Computed values

Within PBEsol, Ca2ZrTiO6 (C2/m) is found to have a G_H of 92.11 GPa, a polycrystalline Young's modulus (Hill) of 235.1 GPa, a ν (Hill average) of 0.276, a longitudinal wave velocity of the polycrystalline aggregate of 8.257 km/s and a polycrystalline shear wave velocity of 4.592 km/s.
Within PET-MAD-S 1.6 (machine-learned potential), TiPd2Sn (I4/mmm) is found to have a volume per atom of 16.5 A^3/atom.
CsKPdCl4 (Pmmm) (+1.5% biaxial strain in the (001) plane) was studied in BEEF-vdW, where its calculated minimum vertical band gap equals 1.470 eV.
Sc3InN4 (Pmmm) (-2.4% biaxial strain in the (010) plane) was studied in PBEsol on HSE06 bands + spin-orbit coupling, where its 300 K electron mobility averaged over x, y and z equals 378.1 cm2/V·s, its directionally averaged electron mobility in the plane of the applied strain at T = 300 K equals 493.6 cm2/V·s, its electron drift mobility at 300 K, perpendicular to the strain plane equals 147.1 cm2/V·s, its μ_p at 300 K (isotropic average) equals 143.9 cm2/V·s and its average hole mobility in the strained plane at 300 K equals 179.1 cm2/V·s.
RbScTe2 (R-3m) was studied in PET-MAD-S 1.6 (machine-learned potential), where its compression modulus equals 32 GPa.
Within PET-MAD-S 1.6 (machine-learned potential), Tl3In2Cl2Br3 (Cm) is found to have a θ_D from the mean sound velocity of 100.2 K.
Within rVV10, VOCl2Br (C2/m) is found to have a calculated VBM–CBM gap of 0.98 eV.
Within PBEsol, CaCdZn2S4 (Amm2) (-0.75% uniaxial strain along [100]) is found to have a static ε_r of 9.0.
Rb2CaMgSb2 (P-4m2) was studied in HSE06, where its conduction-band effective mass equals 0.17 m0.
RhNiP (F-43m) was studied in PBEsol, where its E_f equals -0.68 eV per atom.
Within HSE06, Na3RbAg2Bi2 (Pm) is found to have an E_f of -0.32 eV per atom.
Within AM05, CaZn7O8 (P3m1) is found to have a conduction-band effective mass of 0.19 m0.
Within HSE06, ZrTiMo (P3m1) is found to have a volume per atom of 18.0 A^3/atom.
ZnGa2SiAs4 (I-42m) was studied in r²SCAN, where its volume per atom equals 22.1 A^3/atom.
Within HSE06, AgAu2Al (Cm) (on the lattice of MgAu2Al) is found to have a calculated VBM–CBM gap of 0.00 eV.
LaSb2O4Br (P4/mmm) was studied in PBEsol, where its volume per atom equals 16.8 A^3/atom.
Within PBEsol, IrPt2Pd (P4/mmm) (remark: without LO-TO splitting) is found to have a highest optical phonon frequency at Γ of 204 cm⁻¹.
BiTeF (P63mc) (-2% biaxial strain in the (0001) plane) was studied in r²SCAN (remark: without LO-TO splitting), where its highest optical phonon frequency at Γ equals 223 cm⁻¹.
Sn2CdS2Se (P3m1) was studied in HSE12, where its calculated minimum vertical band gap equals 0.822 eV and its reciprocal of the direction-averaged inverse hole effective mass equals 0.419 m0.
Within MACE-MPA-0 (machine-learned potential), Rb2TeO4 (I4/mmm) is found to have a volume per atom of 17.1 A^3/atom.
Within LDA, MgCu4In (F-43m) (on the lattice of YCu4In) is found to have a calculated VBM–CBM gap of 0.00 eV.
Within r²SCAN, Lu4Se3S3 (Pmc21) is found to have a volume per atom of 22.0 A^3/atom.
Within r²SCAN, InCoF6 (R-3) (remark: doubtful: the run may have ended in a false, metastable or unconverged electronic or spin state) is found to have a lowest zone-center optical phonon frequency (negative if imaginary) of -828.7 cm⁻¹.
Within rVV10, Cd2HgS2Se (P1) is found to have a longitudinal wave velocity of the polycrystalline aggregate of 3.058 km/s, a polycrystalline shear wave velocity of 1.635 km/s and a θ_D from the mean sound velocity of 187.7 K.